Calculated properties

Crystal	Space group	Case	Theory	Remark	Result
reaction Ru(tmm)(CO)3(g) + AlH(CH3)2(g) → RuAl(s) + 2 CH3CCH(g) + 3 CO(g) + 5/2 H2(g)	-	tmm: trimethylenemethane	r2SCAN+rVV10//rev-vdW-DF2	this method missed its lab check, putting depositions too far uphill	electronic energy of reaction 4.93 eV; Gibbs free energy change at 200 °C for gaseous reactants and products each at 1 bar 0.86 eV; Gibbs free energy change at 300 °C for gaseous reactants and products each at 1 bar 0.13 eV; Gibbs free energy change at 400 °C for gaseous reactants and products each at 1 bar -0.60 eV
amorphous multicomponent oxide with In, Ga and Zn cations in a mole ratio of 4:1:1	-	In atom (bonded to 6 O; to 5 O without the defect; 3.54 Å from the defect) at interstitial H (charge +1; as a hydroxyl; nearest metals Zn at 2.5 Å, In at 2.6 Å, In at 2.6 Å, In at 3.3 Å and Zn at 3.4 Å)	LAK on r2SCAN geometries	such values missed their lab check, which had only other elements; a learned potential made the glass; the sign means little, as η is near 1	¹¹⁵In quadrupolar coupling constant C_Q 223 MHz
the reaction cyclo[CCHCHCHCH]* → cyclo[CCCHCHCH]* + H* on Si-terminated PtSi(011) (axes b < a < c) precovered with 12.7 Pt per nm²	-	1.58 nm² cell	rev-vdW-DF2	the layer has a lower arrangement that the search missed; the surface itself rearranges; counts from the reactant's rearranged layer; the top may be too high, as its layer is in a higher form than the reactant's; the layer is metastable	dTS(C-H), breaking bond 1.62 Å; imaginary frequency of the transition state (magnitude, rigid slab) 844 cm-1; transition-state net Bader charge of the adsorbate -0.26 e; zero-point energy correction to the forward activation energy -0.15 eV
amorphous In-Ga-Zn oxide (In:Ga:Zn = 1:1:4)	-	O atom (neighbours Ga at 1.82 Å (which has 4 O), Zn at 1.90 Å (3 O), Zn at 1.95 Å (4 O); 3.13 Å from the defect) at an O vacancy (charge 0; the missing O was bonded to 3 Zn; nearest metals Zn at 1.6 Å, Zn at 1.7 Å, Zn at 2.1 Å, Zn at 3.0 Å and Zn at 3.0 Å)	HSE06 on r2SCAN geometries	such values missed their lab check; a learned potential made the glass; the sign means little, as η is near 1	¹⁷O quadrupole coupling constant (C_Q) -4.59 MHz; asymmetry parameter of the nuclear quadrupole interaction 0.95
Pca2₁ HfO₂ with 12.5% Gd on cation sites, compensated by vacancies on 3.12% of O sites	-	in-plane cell vectors of the polar phase's (001) plane scaled by 0% biaxial strain, own orientation of lowest energy, one special quasi-random Hf₂₈Gd₄O₆₂ cell	DFT-LDA	not checked against measurements	shortest pseudocubic lattice parameter 5.024 Å; intermediate axis length of the pseudocubic unit cell 5.071 Å; longest pseudocubic lattice parameter 5.198 Å
reaction of Ir(acac)2* with O* to form Ir(CH₃C(O)CHC(CH₂)O)(acac)* and OH* on the Ir(100) surface	-	acac: acetylacetonate	harmonic transition-state theory on RPBE//rev-vdW-DF2	the barrier may be too low, as DFT didn't follow the whole path; the barrier may be far too high, as the path may not begin at the reactant's lowest pose	200 °C forward rate constant per site at unit coverages, log10(k/s⁻¹) -2.3; 300 °C forward rate constant per site at unit coverages, log10(k/s⁻¹) 0.0; 400 °C forward rate constant per site at unit coverages, log10(k/s⁻¹) 1.7; log10 of the reverse rate constant in s⁻¹ at 300 °C, per site at unit coverages -3.3
cubic boron nitride	-	C-C pair (CB–CB), charge-state-specific ground-state geometry	HSE06 hybrid DFT	the pair may not be bound; not checked against measurements	change in defect formation energy at -1.5% volumetric strain under hydrostatic deformation, charge state +2, Fermi level at the VBM -76 meV; change in defect formation energy at +1.5% volumetric strain under hydrostatic deformation, charge state +2, Fermi level at the VBM 73 meV; ΔEf at -2% biaxial strain in the (001) plane, lowest-energy defect orientation, q = +2, EF = E_VBM 42 meV; ΔEf at +2% biaxial strain in the (001) plane, lowest-energy defect orientation, q = +2, EF = E_VBM 510 meV; change in defect formation energy at -1% strain under uniaxial stress along [110] for charge state +2, most favorable orientation, Fermi level at the VBM 58 meV; change in defect formation energy at +1% strain under uniaxial stress along [110] for charge state +2, most favorable orientation, Fermi level at the VBM 130 meV
surface reaction CH₃C(CH₂)(CH₃)NH₂_ads → CH₃C(CH)(CH₃)NH₂_ads + H_ads on single-crystal Co(0001)	-	-	RPBE//rev-vdW-DF2	not checked against measurements	reaction energy with each species adsorbed separately -0.13 eV
the reaction Si2H6* → 2 SiH3* on Si-terminated tetragonal MoSi2(112) precovered with 16.9 F per nm²	-	1.24 nm² cell	harmonic transition-state theory on optB88-vdW//rev-vdW-DF2	the same calculation in rev-vdW-DF2 missed its lab check on clean surfaces' barriers; the surface itself rearranges; the layer rearranges into a higher form than its reference, and a lower one may exist; the layer has a lower arrangement that the search missed; may include a further rebuilding of the surface; only an estimate, as no saddle converged	log10 of the reverse rate constant in s⁻¹ at 300 °C, per site at unit coverages -10.0
Ti:HfO₂ in the antipolar Pbca phase, 6.25 cation% Ti	-	in-plane cell vectors of the polar phase's (001) plane scaled by 0% biaxial strain, own orientation of lowest energy, one special quasi-random Hf₃₀Ti₂O₆₄ cell	r2SCAN meta-GGA	not checked against measurements	shortest pseudocubic lattice parameter 4.988 Å; intermediate axis length of the pseudocubic unit cell 5.011 Å; longest pseudocubic lattice parameter 5.242 Å
ScAl	Pm3̄m, cubic	one Ar atom captured by the Sc monovacancy, 8 Al and 6 Sc around Ar, counting the energy to form the vacancy, Ar dissolved from its own gas, removed Sc placed in a pure Sc reservoir	PBEsol on rescaled r2SCAN geometries	not checked against measurements	energy of solution ΔE_sol (ZPE not included) 4.82 eV; heat of solution with the ZPE correction calculated in r2SCAN 4.84 eV
amorphous multicomponent oxide with In, Ga and Zn cations in a mole ratio of 3:1:1	-	O atom (bonded to 4 In; 3.41 Å from the defect) at an O vacancy (charge +2; the missing O was bonded to 2 In and 1 Ga; nearest metals Ga at 1.8 Å, In at 2.0 Å, In at 2.5 Å, In at 3.4 Å and Zn at 3.5 Å)	r2SCAN meta-GGA	such values missed their lab check; a learned potential made the glass; includes a lasting rearrangement of the glass; the sign means little, as η is near 1	¹⁷O quadrupole coupling constant (C_Q) -0.90 MHz; asymmetry parameter of the nuclear quadrupole interaction 0.91
amorphous Al2O3 on amorphous In3GaZn2O8	-	Zn atom (bonded to 3 O at 1.99 to 2.12 Å and 1 Zn at 2.48 Å; 2.0 Å from the defect's centre; 7.3 Å into the amorphous In3GaZn2O8 from the other interface) at an O vacancy (charge 0; 6.8 Å into the amorphous In3GaZn2O8 from the interface) in a stack	HSE06 ΔSCF	atoms' shifts narrowly missed their lab check; one small model of the interface; includes a wider rearrangement of the stack; atoms move off their sites	Zn 2p core-level shift with respect to the mean binding energy in the interior of a-In₃GaZn₂O₈ without the defect -0.35 eV
SiH₃N(CH₃)₂(ads) → SiH₂N(CH₃)₂(ads) + H(ads) on Si-terminated CoSi₂(111), CO-precovered at 3.6 nm⁻²	-	A = 1.12 nm²	optB88-vdW//rev-vdW-DF2	the same calculation in rev-vdW-DF2 missed its lab check on clean surfaces' barriers	ETS − EIS, with the adsorbed reactant as initial state 0.69 eV
aqueous Si-N bond cleavage of Si(OH)₂-NH in the Si(OH)₂NH(SiH₂NH) ring (silicon nitride cluster model) by HF with H₃O⁺	-	3 additional explicit water molecules, 1 M preassociated etchant, associative pathway	r2SCAN-D4/SMD//B3LYP-D4	this method missed its lab check	ΔGRC relative to isolated reactants (T = 25 °C) -12.0 kJ mol⁻¹
amorphous SiO2 with 1.4 free OH per nm²	-	etch step (*O)SiF3 + HF(g) → *OH + SiF4(g) (HF breaking the last Si-O back bond, with a neighbouring group of the surface as the proton's relay; once the site has reacted with 2 HF), at the Si that starts bonded to F at 1.56, F at 1.57, F at 1.58 and O at 1.59 Å, whose 1.59 Å bond breaks, 1.45 nm² cell	HSE06-D3(BJ)//r2SCAN+rVV10	not checked against measurements; one patch of a glass that a learned potential made; one site of one small amorphous model; the surface is metastable, as it has a lower form	E_ads = E(surface + reactant) − E(surface) − E(reactant) -0.43 eV; E(separated products) − E(separated reactants) 0.11 eV; E(adsorbed products) − E(separated reactants) -0.40 eV; desorption energy E_des of the volatile product 0.52 eV
m-phase HfO₂(001) on an amorphous SiO₂ layer	-	O atom (bonded to 1 Al at 1.81 Å and 2 Hf at 2.16 to 2.33 Å; bonded to the added Al; 1.9 Å into the monoclinic HfO2 from the interface) at an O vacancy with 2 Al in place of 2 Hf beside it (charge 0; 1.3 Å into the monoclinic HfO2 from the interface) in a stack	HSE06 ΔSCF	atoms' shifts narrowly missed their lab check; one small model of the interface	EB(O 1s) − mean EB(O 1s, interior of defect-free monoclinic HfO₂) -0.45 eV
hydroxylated (1̄11) face of monoclinic-phase HfO₂ bearing 2.3 terminal and 2.3 bridging OH groups per square nanometer	-	C atom (in C7H12NOZr; bonded to 3 H and N; one of 2 alike) of the adsorbed product of the step O-Zr(C5H5)(NMe2)2* + H2O → O-Zr(C5H5)(NMe2)(OH)* + HNMe2 (earlier: ZrCp(NMe2)3 binds at O-H and loses NMe2 as HNMe2), adsorbate coverage of 0.76 per nm²	r2SCAN ΔSCF on r2SCAN+rVV10 geometries	its lab check passed, but had no case like this; the product may have lower forms	C 1s core-level binding energy (CLBE, from the surface's pre-adsorption vacuum level, aligned to one measured peak) 290.36 eV
H2O adsorbed on Si-terminated IrSi(011) (axes b < a < c) precovered with 5.1 OH per nm²	-	1.57 nm² cell	rev-vdW-DF2	-	net charge of the adsorbed species by Bader analysis 0.04 e; Δφ on adsorption -0.08 eV; highest adsorbate normal-mode frequency (harmonic approximation) 3494 cm-1
amorphous multicomponent oxide with In, Ga and Zn cations in a mole ratio of 1:3:6	-	O atom (neighbours Zn at 1.87 Å (which has 4 O), Zn at 1.97 Å (4 O), Zn at 2.03 Å (4 O), In at 2.23 Å (5 O); 3.72 Å from the defect) at an O vacancy (charge +2; the missing O was bonded to 1 In and 3 Zn; nearest metals Zn at 2.0 Å, Zn at 2.0 Å, In at 2.4 Å, Zn at 2.5 Å and Zn at 2.9 Å), broadening = 1 eV, energy calibrated to expt. ZnO peak	r2SCAN with a full core hole	not checked against measurements; a learned potential made the glass	oxygen K-edge photoabsorption cross section at peak 1 of 4 0.94 Mb; O K-edge XAS peak cross-section (peak 2 of 4) 0.78 Mb; O K-edge NEXAFS cross section at the 3rd of 4 maxima 0.82 Mb; maximum cross-section of the 4th of 4 peaks in the O K-edge absorption spectrum 0.46 Mb
SiO₂/Si(111) interface	-	O dangling bond (backed by one Si) (charge +1; 4.2 Å into the amorphous SiO2 from the interface; nearest its centre are O at 0.0 Å, Si at 1.6 Å and Si at 1.6 Å) in a stack	PBEsol on HSE06 geometries	atoms' shifts narrowly missed their lab check; one small model of the interface; atoms move off their sites; the defect has rebonded away from its first site	defect-induced ΔEB(O 1s) (initial state, one atom 3.9 Å from the defect center, higher of 2 distinct values there) 0.18 eV; defect-induced Si 2p BE shift in the initial-state approximation (one atom, 3.9 Å from the defect center) 0.16 eV; defect-induced Si 2p BE shift in the initial-state approximation (one atom, 4.0 Å from the defect center) 0.33 eV
gaseous TeH(OEt)	-	name: ethoxohydridotellurium	binary-encounter-Bethe (BEB) theory on Hartree-Fock orbitals with an ωB97M-V threshold	this method missed its lab check	total electron-impact ionization cross section at the peak 11.9 Å²
zirconium disilicide	Cmcm, orthorhombic	Sb in solid solution, rich limits from the elemental reference phases or the onset of spontaneous vacancy formation, neglecting secondary compound phases	optB86b-vdW on r2SCAN geometries	the same calculation in r2SCAN missed its lab check	activation energy for Si-vacancy-mediated diffusion at equilibrium under Zr-rich conditions, referenced to the most stable site 0.68 eV; equilibrium Ea for Si-vacancy-assisted diffusion from the ground-state site, Si-rich 1.69 eV
wurtzite AlN	P63mc	P on Al's site, net spin 0 μB at charge 0 and 1 μB at charge -1	DD-r2SCAN	one charge is never the lowest (negative U); other motions may carry the capture; the carrier changes its orbital on the way; such barriers missed their lab check, and real ones can be far lower	Marcus barrier for valence-band hole capture by the -1 charge state 1.60 eV
reaction Ni(iPr-dad)2* → Ni(CH3CH(CH3)NCHCHNC(CH3)CH3)(iPr-dad)* + H* on Al/Ni-terminated NiAl(110) precovered with 4.9 C2H5 per nm²	-	1.64 nm² cell, iPr-dad: 1,4-diisopropyl-1,4-diazabutadiene	harmonic transition-state theory on RPBE//rev-vdW-DF2	the barrier may be too high, as the path starts above the reactants' lowest state; may be too fast, as any rise to the separated fragments isn't counted	log10 of the reactive sticking coefficient at 300 °C, neglecting site blocking by the layer -35.4
amorphous SiO2 on amorphous InGaZnO4 (model 2)	-	In atom (bonded to 5 O at 2.09 to 2.36 Å and 1 H at 2.12 Å; bonded to the added H; 0.4 Å into the amorphous InGaZnO4 from the interface) at an O vacancy with added H (charge +1; 1.0 Å into the amorphous InGaZnO4 from the interface) in a stack	HSE06 ΔSCF	atoms' shifts narrowly missed their lab check; one small model of the interface; includes a wider rearrangement of the stack	In 3d core-level shift with respect to the mean binding energy in the interior of a-InGaZnO₄ without the defect 1.02 eV
Sb_2 on F-terminated TiN(111), F filling every site of the next N layer	-	most stable structure that is 3D or stands on the surface	r2SCAN+rVV10	an idealized termination	min. d(Sb–Sb), intracluster 2.48 Å; nearest-neighbor distance to a surface F atom 3.51 Å; Bader net charge on the supported cluster (positive = electron-deficient) 0.04 e; net spin magnetisation of the cluster by Hirshfeld partitioning 0.0 μ_B; metal–support adhesion energy of the whole cluster, with the free cluster held in its adsorbed shape (positive if bound) 0.22 eV
gaseous AsMe2(OSiMe3)	-	name: dimethyl(trimethylsiloxy)arsine	G0W0@ωB97X-D3(BJ)//ωB97X-D3(BJ)	-	binding energy of occupied level 1 counted down from the HOMO, degenerate levels counted once 8.8 eV; binding energy of occupied level 2 counted down from the HOMO, degenerate levels counted once 10.0 eV; binding energy of occupied level 3 counted down from the HOMO, degenerate levels counted once 10.7 eV; binding energy of occupied level 4 counted down from the HOMO, degenerate levels counted once 11.1 eV; binding energy of occupied level 5 counted down from the HOMO, degenerate levels counted once 12.4 eV; binding energy of occupied level 6 counted down from the HOMO, degenerate levels counted once 12.5 eV
C	Fd-3m	O on C's site, net spin 1 μB at charge +1 and 0 μB at charge 0	r2SCAN meta-GGA	the spin is unsure; may be a broken-symmetry spin state; this method missed its lab check	(+1/0) level relative to the valence band maximum 1.49 eV; donor ionization energy (+1/0) 2.87 eV
H-terminated Ge(001)-(2×1) except at the reaction site	-	reaction SiH3Cl(g) → SiH3* + Cl* (dissociative adsorption; SiH3 goes to the Ge atom and Cl to the Sn atom) at neighbouring atoms of two dimers in one row (bare Ge and bare Sn), surface supercell of 2.56 nm²	transition-state theory on RPBE//r2SCAN+rVV10	r2SCAN+rVV10 missed its lab check on barriers	base-10 logarithm of the per-site rate (s⁻¹, per free site) of barrier crossing from the gas at 1 Torr and 300 °C -6.0; base-10 logarithm of the per-site rate (s⁻¹, per free site) of barrier crossing from the gas at 1 Torr and 400 °C -4.8; base-10 logarithm of the per-site rate (s⁻¹, per free site) of barrier crossing from the gas at 1 Torr and 500 °C -3.9
aqueous oxidation of the Si-Si bond of Si(OH)3-SiH2CH3 (a cluster model of carbon-doped silicon) by H2O2	-	3 additional explicit water molecules, 1 M etchant, stepwise oxidation	ωB97M-V/C-PCM//B3LYP-D4	this method missed its lab check	largest free energy barrier at 25 °C measured from the reactants or any preceding minimum 101.9 kJ mol⁻¹; log10 of the pseudo-first-order Eyring rate constant per bond in s⁻¹ at 25 °C and 1 mol/L etchant -5.1
bare Ge(100), with buckled dimers (p(2×2))	-	surface Ge atom (bonded to 3 Ge, and to N of the adsorbate; 0.7 Å below the adsorbate-free surface's top heavy atom) beside intact adsorbed NH3, coverage 0.78 per nm²	HSE06 ΔSCF on r2SCAN+rVV10 geometries	a 3p hole stands in for the 3d one	Ge 3d5/2 core-level binding energy (CLBE, from the surface's pre-adsorption vacuum level, aligned to one measured peak) 34.31 eV; EB(Ge 3d5/2) − EB(substrate Ge 3d5/2) 0.49 eV